Task: estimate the HSE06 hybrid DFT result for SrMg$_2$Cd$_2$ (I4/mmm) (remark: without LO-TO splitting).
Answer: highest optical phonon frequency at Γ 215 cm^-1